DFT results

Calculations on ordered Mg0.25Zn0.75S0.5Se0.5 [No. 156] (-2.25% uniaxial strain along [0001]) with PBE+D3 yield a lowest Γ-point phonon frequency excluding acoustic modes (imaginary reported as negative) of 40.07 1/cm. With rigid-ion Morse (force field), we obtain for MgLi2SiO4 [P-3m1] a lowest Γ-point phonon frequency excluding acoustic modes (imaginary reported as negative) of -314.1 1/cm.